SnRbCsF6 [P3m1] by optB88-vdW (remark: doubtful: it includes the strain energy of another functional's geometry) -> ΔEf -2.95 eV per atom
ScCd3C [Pm-3m] by LDA -> ΔEf 0.78 eV per atom
Co3Pt3MoTi [P-4m2] by PBE (remark: doubtful: it includes the strain energy of another functional's geometry) -> ΔEf -0.29 eV per atom
AlNiCoRe [P4mm] by PBEsol -> ΔEf -0.29 eV per atom
MoTi2ZrSi8 [C222] by RPBE (remark: doubtful: it includes the strain energy of another functional's geometry) -> ΔEf -0.48 eV per atom
Al2PBi [R3m] by PBEsol -> ΔEf -0.11 eV per atom
SnGe3O8 [C2] by r2SCAN+rVV10 (remark: doubtful: it includes the strain energy of another functional's geometry) -> ΔEf -1.73 eV per atom
CdCo2O4 [Pmmn] by r2SCAN+rVV10 -> ΔEf -1.36 eV per atom
sarcopside-type Ni3P2O8 [P21/c] by PBE+U -> ΔEf -2.13 eV per atom
TaLuO4 [Cmmm] by SevenNet-l3i5 (machine-learned potential) -> ΔEf -3.21 eV per atom
ScBiN2 [C2/m] by LDA (remark: doubtful: it includes the strain energy of another functional's geometry) -> ΔEf -0.73 eV per atom
SnGe3Se4 [Pm] by r2SCAN (remark: doubtful: it includes the strain energy of another functional's geometry) -> ΔEf -0.25 eV per atom